Computed values

Crystal	Symmetry	Method	Remark	Result
Al<sub>3</sub>PAs<sub>2</sub>	P3m1	GFN1-xTB (tight binding)	-	elastic constant C44 26.39 GPa; Poisson's ratio (Hill average) 0.303; Vickers hardness (empirical estimate) 4.688 GPa; longitudinal speed of sound in a polycrystal 5.708 km/s; transverse speed of sound in a polycrystal 3.037 km/s; elastic Debye temperature 363.2 K
Pt-Cu-Al compound PtCuAl<sub>6</sub>	P4/mmm	MACE-MPA-0 (machine-learned potential)	-	elastic constant C44 14.10 GPa; Poisson's ratio (Hill average) 0.407; longitudinal speed of sound in a polycrystal 4.936 km/s; transverse speed of sound in a polycrystal 1.952 km/s; elastic Debye temperature 267.8 K
Zr-Fe-Rh compound Zr<sub>2</sub>FeRh	P4/mmm	MACE-MPA-0 (machine-learned potential)	-	elastic constant C44 32.87 GPa; Poisson's ratio (Hill average) 0.362; longitudinal speed of sound in a polycrystal 4.858 km/s; transverse speed of sound in a polycrystal 2.262 km/s; elastic Debye temperature 295.4 K
Tl<sub>2</sub>At<sub>3</sub>	I4<sub>1</sub>/amd	r2SCAN	-	elastic constant C44 4.09 GPa; Poisson's ratio (Hill average) 0.355; longitudinal speed of sound in a polycrystal 1.812 km/s; transverse speed of sound in a polycrystal 0.858 km/s; elastic Debye temperature 82.37 K
Ti<sub>4</sub>ZnInC<sub>2</sub> (titanium zinc indium carbide)	P-6m2	PET-OMAD-S (machine-learned potential)	-	elastic constant C44 63.48 GPa; Poisson's ratio (Hill average) 0.246; longitudinal speed of sound in a polycrystal 6.241 km/s; transverse speed of sound in a polycrystal 3.620 km/s; elastic Debye temperature 496.4 K
AgMg<sub>2</sub>GaTe<sub>4</sub> (silver magnesium gallium telluride)	I-42m	PET-OMat-S (machine-learned potential)	-	elastic constant C44 19.37 GPa; Poisson's ratio (Hill average) 0.325; longitudinal speed of sound in a polycrystal 3.476 km/s; transverse speed of sound in a polycrystal 1.771 km/s; elastic Debye temperature 184.0 K
YScSb	P4/nmm	MACE-MPA-0 (machine-learned potential)	-	elastic constant C44 41.46 GPa; Poisson's ratio (Hill average) 0.250; longitudinal speed of sound in a polycrystal 4.823 km/s; transverse speed of sound in a polycrystal 2.784 km/s; elastic Debye temperature 311.2 K
CaCrMnP<sub>2</sub> (calcium chromium manganese phosphide)	I-4m2	PET-OMat-S (machine-learned potential)	-	elastic constant C44 71.00 GPa; Poisson's ratio (Hill average) 0.139; longitudinal speed of sound in a polycrystal 5.312 km/s; transverse speed of sound in a polycrystal 3.441 km/s; elastic Debye temperature 447.8 K
Au-Ag-Sn compound Au<sub>2</sub>AgSn	I-4m2	MACE-MPA-0 (machine-learned potential)	-	elastic constant C44 7.86 GPa; Poisson's ratio (Hill average) 0.449; longitudinal speed of sound in a polycrystal 2.739 km/s; transverse speed of sound in a polycrystal 0.833 km/s; elastic Debye temperature 104.8 K
Sc<sub>3</sub>YAl<sub>2</sub>N<sub>6</sub> (scandium yttrium aluminum nitride)	P-3m1	PET-OMAD-S (machine-learned potential)	-	elastic constant C44 125.9 GPa; Poisson's ratio (Hill average) 0.241; longitudinal speed of sound in a polycrystal 8.929 km/s; transverse speed of sound in a polycrystal 5.216 km/s; elastic Debye temperature 781.6 K
Rh4CuAl5	P-6m2	MACE-MPA-0 (machine-learned potential)	-	elastic constant C44 71.28 GPa; Poisson's ratio (Hill average) 0.308; longitudinal speed of sound in a polycrystal 5.258 km/s; transverse speed of sound in a polycrystal 2.771 km/s; elastic Debye temperature 382.6 K
CoHfGe<sub>2</sub>Si<sub>2</sub>	R3m	SevenNet-l3i5 (machine-learned potential)	-	elastic constant C44 59.69 GPa; Poisson's ratio (Hill average) 0.366; longitudinal speed of sound in a polycrystal 4.982 km/s; transverse speed of sound in a polycrystal 2.290 km/s; elastic Debye temperature 301.3 K
BaPt3	R-3m	HSE06	-	elastic constant C44 2.42 GPa; Poisson's ratio (Hill average) 0.326
CoMoN2	P63mc	r2SCAN	doubtful	elastic constant C44 33.49 GPa; Poisson's ratio (Hill average) 0.336; longitudinal speed of sound in a polycrystal 7.205 km/s; transverse speed of sound in a polycrystal 3.582 km/s; elastic Debye temperature 550.3 K
GaGe<sub>2</sub>Bi	I-42d	PET-OMat-S (machine-learned potential)	-	elastic constant C44 31.78 GPa; Poisson's ratio (Hill average) 0.252; longitudinal speed of sound in a polycrystal 3.471 km/s; transverse speed of sound in a polycrystal 2.000 km/s; elastic Debye temperature 215.7 K
Ti-W-V compound Ti<sub>3</sub>W<sub>2</sub>V	P4/mmm	SevenNet-0 (machine-learned potential)	not the ground state	elastic constant C44 19.78 GPa; Poisson's ratio (Hill average) 0.422; longitudinal speed of sound in a polycrystal 4.618 km/s; transverse speed of sound in a polycrystal 1.693 km/s; elastic Debye temperature 228.8 K
ordered Mg<sub>0.8</sub>Zn<sub>0.2</sub>O	R-3m	rigid-ion Morse (force field)	-	elastic constant C44 99.95 GPa; Poisson's ratio (Hill average) 0.251; longitudinal speed of sound in a polycrystal 8.517 km/s; transverse speed of sound in a polycrystal 4.911 km/s; elastic Debye temperature 768.4 K
ordered Mg<sub>0.5</sub>Cd<sub>0.25</sub>Hg<sub>0.25</sub>Te	P3m1	SevenNet-l3i5+D3(BJ) (machine-learned potential)	-	elastic constant C44 9.21 GPa; Poisson's ratio (Hill average) 0.379; longitudinal speed of sound in a polycrystal 3.084 km/s; transverse speed of sound in a polycrystal 1.363 km/s; elastic Debye temperature 141.2 K
BeMgSn<sub>2</sub>Sb<sub>4</sub> (beryllium magnesium tin antimonide)	I-42m	rVV10	-	elastic constant C44 27.21 GPa; Poisson's ratio (Hill average) 0.287; longitudinal speed of sound in a polycrystal 3.746 km/s; transverse speed of sound in a polycrystal 2.046 km/s; elastic Debye temperature 213.2 K
AlInBP<sub>3</sub>	P3m1	MACE-MPA-0 (machine-learned potential)	-	elastic constant C44 25.44 GPa; Poisson's ratio (Hill average) 0.335; Vickers hardness (empirical estimate) 4.749 GPa; longitudinal speed of sound in a polycrystal 6.065 km/s; transverse speed of sound in a polycrystal 3.021 km/s; elastic Debye temperature 373.6 K
ZnHg<sub>6</sub>S<sub>2</sub>Se<sub>5</sub>	R3m	Stillinger-Weber (force field)	-	elastic constant C44 17.95 GPa; Poisson's ratio (Hill average) 0.338; longitudinal speed of sound in a polycrystal 3.331 km/s; transverse speed of sound in a polycrystal 1.646 km/s; elastic Debye temperature 184.8 K
Ti-Ni compound TiNi<sub>4</sub>	I4/m	EAM (force field)	-	elastic constant C44 94.56 GPa; Poisson's ratio (Hill average) 0.323; longitudinal speed of sound in a polycrystal 5.461 km/s; transverse speed of sound in a polycrystal 2.792 km/s; elastic Debye temperature 407.9 K
LaPtNiSi (lanthanum platinum nickel silicide)	R3m	PET-OMat-S (machine-learned potential)	-	elastic constant C44 14.01 GPa; Poisson's ratio (Hill average) 0.384; longitudinal speed of sound in a polycrystal 3.934 km/s; transverse speed of sound in a polycrystal 1.710 km/s; elastic Debye temperature 215.1 K
ordered In<sub>0.5</sub>Al<sub>2.5</sub>As<sub>2</sub>Bi	P3m1	PET-OMAD-S (machine-learned potential)	-	elastic constant C44 20.31 GPa; Poisson's ratio (Hill average) 0.318; longitudinal speed of sound in a polycrystal 4.059 km/s; transverse speed of sound in a polycrystal 2.097 km/s; elastic Debye temperature 234.9 K